Simulation summary

hexagonal TlHF2 in P63/mmc, no. 194 | SevenNet-0 (machine-learned potential) | energy of formation -1.75 eV/atom